elemental selenium (Se) (space group Cmme, orthorhombic) | r2SCAN+D3(BJ) | wavenumber of the lowest-lying optical phonon at the Brillouin zone centre (negative if imaginary) 41.02 cm-1
Ag2SrGeP (space group I4mm, tetragonal) | DFT (PBEsol) | wavenumber of the lowest-lying optical phonon at the Brillouin zone centre (negative if imaginary) 65.66 cm-1 | 300 K lattice-scattering resistivity in the basal plane 14.44 μΩ cm | phonon-limited resistivity along the c axis at 300 K 15.39 μΩ cm | electron-phonon coupling parameter 0.233 | electron mean free path λ (300 K) 15.02 nm
SrKCO3F (space group P-6m2, hexagonal), biaxial ε_∥ = -2%, (0001) plane | DFT (PBEsol) | wavenumber of the lowest-lying optical phonon at the Brillouin zone centre (negative if imaginary) 75.82 cm-1
Cd3Zn2S2Te3 (space group Imm2, orthorhombic) | DFT (r2SCAN) | wavenumber of the lowest-lying optical phonon at the Brillouin zone centre (negative if imaginary) 36.76 cm-1